Calculated properties

rev-vdW-DF2 gives B adatom on the Al-terminated (110) surface of Al3Ti (remark: this method missed its lab check; the surface itself rearranges) a formation energy (against BH3(g) and H2(g)) of 0.20 eV.
optB88-vdW//rev-vdW-DF2 gives CHNH2 on the Si/Ti-terminated (0001) surface of Ti5Si3 (remark: the same calculation in rev-vdW-DF2 missed its lab check; the program warned about an electronic state) a formation energy (against CH4(g), NH3(g) and H2(g)) of -0.17 eV.
rev-vdW-DF2 gives SiCl2SiCl3 adspecies on the Si termination of NiSi2(111) (remark: this method missed its lab check) a formation energy (against HCl(g), SiH4(g) and H2(g)) of -5.01 eV.
HISS predicts that Cl_i in a-InGaZnO4 (quench rate 3 K/ps) (at a site where it rests at charge -1 as a chloride ion, with Cl bonded to Ga at 2.47 Å, In at 2.55 Å, Zn at 2.75 Å, Fermi level at the conduction band minimum, against ½Cl2) (remark: a learned potential made the glass; not checked against measurements; one site in one model; includes a lasting rearrangement of the glass) has a formation energy (charge -1) of -1.31 eV.
rev-vdW-DF2 predicts that MoCp adsorbed on Mo/Si-terminated tetragonal MoSi2(110) (remark: this method missed its lab check) has a formation energy (against Mo(s), CH4(g) and H2(g)) of 5.00 eV.
rev-vdW-DF2 predicts that atomic N adsorbed on Rh(111) precovered with 4.0 C per nm² (1.01 nm² cell) (remark: this method missed its lab check on clean surfaces) has a formation energy (against NH3(g) and H2(g)) of 0.84 eV and a change in adsorption energy from the clean surface (positive if weaker) of 0.49 eV.
r²SCAN+rVV10//rev-vdW-DF2 predicts that adsorbed CCCHCHCCC on Mo(110) (remark: the same calculation in rev-vdW-DF2 missed its lab check) has a formation energy (against CH4(g) and H2(g)) of 6.85 eV.
optB88-vdW//rev-vdW-DF2 gives Pt(CH3C(O)CHC(CH2)O)(ads) on Pt(111) (remark: the same calculation in rev-vdW-DF2 missed its lab check) a formation energy (against Pt(s), CH4(g), H2O(g) and H2(g)) of 5.42 eV.